Computed values

A Sn atom (in C4H13N2OSn; bonded to 2 N and O, and to 2 O of the surface) of the adsorbed product of the step O-Sn(NMe2)3* + H2O → O-Sn(NMe2)2(OH)* + HNMe2 (earlier: Sn(NMe2)4 binds at O-H and loses NMe2 as HNMe2) on (0001) face of wurtzite-structure ZnO after hydroxylation, carrying 5.6 OH bridges per nm² (adsorbed at an areal density of 0.92/nm²) was studied in r2SCAN ΔSCF on r2SCAN+rVV10 geometries (remark: not checked against measurements; the slab has an unscreened polarization field; the product may have lower forms), where its Sn 3d5/2 core-level binding-energy shift relative to Sn with 4 N neighbours in gaseous TDMASn equals -2.19 eV, its initial-state part of the Sn 3d5/2 shift (relative to Sn bonded to 4 N in gaseous Sn(NMe2)4) equals -1.26 eV and its final-state (screening) part of the Sn 3d5/2 shift (relative to Sn bonded to 4 N in gaseous Sn(NMe2)4) equals -0.93 eV. A Sn atom (in C6H18N3Sn; bonded to 3 N, and to Ta of the surface) of reacted Sn(NMe2)4 (split into C6H18N3Sn (on Ta) and C2H6N (on Ta)) on bare cubic TaN(100), distorted (coverage 0.65 per nm²) was studied in r2SCAN ΔSCF on r2SCAN+rVV10 geometries (remark: not checked against measurements; the thin slab distorts; the surface is metastable, as it has a lower form; the slab is probably too thin, so it may be 0.4 eV off; other products may be lower), where its core-level Sn 3d5/2 binding-energy shift (relative to Sn bonded to 4 N in gaseous Sn(NMe2)4, after adding the adsorbate-free surface's work function) equals -1.63 eV, its initial-state part of the Sn 3d5/2 shift (relative to Sn bonded to 4 N in gaseous Sn(NMe2)4, after adding the adsorbate-free surface's work function) equals 0.52 eV and its final-state (screening) part of the Sn 3d5/2 shift (relative to Sn bonded to 4 N in gaseous Sn(NMe2)4, after adding the adsorbate-free surface's work function) equals -2.15 eV. Within HSE06 ΔSCF on r2SCAN+rVV10 geometries, a Sn atom (in C6H18N3Sn; bonded to 3 N, and to O of the surface) of the adsorbed product of the step O-H* + Sn(NMe2)4 → O-Sn(NMe2)3* + HNMe2 on Si(100)-(2×1) with one OH and one H coadsorbed on each dimer in a non-alternating arrangement along the row (adsorbed at an areal density of 0.85/nm²) (remark: not checked against measurements; the surface is metastable, as it has a lower form; the product may have lower forms; less sure, as electrons probably drifted into a level that the hole pulls down) is found to have a Sn 3d5/2 core-level binding-energy shift relative to Sn with 4 N neighbours in gaseous TDMASn of -0.02 eV. Within PBEsol ΔSCF on r2SCAN+rVV10 geometries, a Sn atom (bonded to 4 N, and to O of the surface) of intact adsorbed Sn(NMe2)4 on hydroxylated monoclinic ZrO2(-111), with 4.5 bridging OH per nm² (coverage 0.75 per nm²) (remark: not checked against measurements; a bond of the surface opens) is found to have a Sn 3d5/2 core-level binding-energy shift relative to Sn with 4 N neighbours in gaseous TDMASn of -0.55 eV. A Sn atom (in C6H18N3Sn; bonded to 3 N, and to N of the surface) of the adsorbed product of the step N-H* + Sn(NMe2)4 → N-Sn(NMe2)3* + HNMe2 on (101)-oriented α-cristobalite SiO2 with 4.9 × 10¹⁴ surface NH2 groups/cm² (adsorbed at an areal density of 0.61/nm²) was studied in r2SCAN ΔSCF on r2SCAN+rVV10 geometries (remark: not checked against measurements; one of several forms of this termination; the surface is metastable, as it has a lower form; the product may have lower forms), where its Sn 3d5/2 core-level binding-energy shift relative to Sn with 4 N neighbours in gaseous TDMASn equals -0.73 eV, its initial-state part of the Sn 3d5/2 shift (relative to Sn bonded to 4 N in gaseous Sn(NMe2)4) equals -0.19 eV and its final-state (screening) part of the Sn 3d5/2 shift (relative to Sn bonded to 4 N in gaseous Sn(NMe2)4) equals -0.54 eV.